DFT results

We ran r²SCAN on orthorhombic Ta5CN4(010) surface [Amm2] and found that its work function Φ is 4.60 eV. When interstitial H in BeAlAsTe [R3m] is calculated with r2SCAN, against HSE06's band edges, the EC − ED is 1.28 eV, the acceptor level above the VBM is 1.06 eV, the depth ΔE of the deepest defect level from the closer of Ec and Ev is 1.06 eV and the formation energy of interstitial H⁺ with the Fermi level at the valence band maximum is 0.97 eV. We ran r²SCAN on RbLiCeO3 [Cmcm] and found that its crystal density is 4.74 g/cm^3, its energy above the convex hull of competing phases is -7 meV/atom and its E_coh is 5.19 eV/atom. When tetragonal Cd2SiS4 [I-42m] is calculated with HSE06, the computed Eg (direct) is 3.71 eV. When B2 IrAl [Pm-3m] is calculated with r²SCAN, the current spin polarisation (positive for majority spin) is 0.00 %, the ωp,min over all directions is 4.38 eV, the maximum plasma frequency over all directions is 4.38 eV, the ρλ product is 23.9 10⁻¹⁶ Ω m², the resistivity–mean free path product along the most favorable axis is 23.9 10⁻¹⁶ Ω m² and the highest ρλ among the transport axes is 23.9 10⁻¹⁶ Ω m². We ran r2SCAN+rVV10 on tetragonal KCrP [P4/nmm] (spin polarisation off) and found that its volume is 24.5 A^3/atom. We ran r²SCAN on monoclinic Al4Ge3O12 [P2/m] and found that its volume is 9.7 A^3/atom. We ran HSE06 on monoclinic NiTiF8 [C2/m] and found that its computed Eg (direct) is 2.40 eV.